DFT results

Crystal; Symmetry; Theory; Bulk modulus K [GPa]
Ir8Ni8Sc6Si7; Fm-3m, no. 225; DFT (r2SCAN); 204